Computed values

We ran vdW-DF2 on N2H4 adsorbate on TiN(111) capped with a saturated NH layer in place of the next N layer (associative (non-dissociative) adsorption at 1.08 nm⁻²) (remark: not checked against measurements; an idealized termination) and found that its E_ad (negative values indicate attraction to the surface) is -0.30 eV.